DFT results

- HfAu5Al (space group P4/mmm): DFT-HSE06 DOS near E_F (about ±0.2 eV) 0.399 states/eV per atom
- Ti2TaNbGe2 (space group P-4m2), on the lattice of Sc2TaNbGe2: optB86b-vdW DOS near E_F (about ±0.2 eV) 0.733 states/eV per atom